Computed values

RPBE//r2SCAN+rVV10 run on strained Si(001)-2x1:Cl (−1.5% in-plane, negative for compression), reaction SiCl2(g) + Cl* → SiCl3* (insertion in a surface bond) at a surface Si atom, slab model with a 2.29 nm² lateral cell (remark: not checked against measurements) finished: activation energy from the adsorbed state = 0.90 eV, ETS − E(separated reactants) = 1.06 eV, reverse reaction barrier = 1.20 eV, overall reaction barrier, maximum energy rise from any state to a subsequent state = 1.06 eV
rev-vdW-DF2//r2SCAN+rVV10 run on amorphous SiO2 with 4.1 OH per nm², reaction OctPO3H2 → C8H18O3P* + H* (by O-H scission, opening one of the surface's Si-O bonds; OctPO3H2 = octylphosphonic acid), 2.90 nm² cell (remark: r2SCAN+rVV10 missed its lab check on barriers; a lower path may exist; one patch of a glass that a learned potential made; the slab has a lower form) finished: activation barrier from the adsorbed state = 0.81 eV, energy of the transition state with respect to the separated reactants = -0.88 eV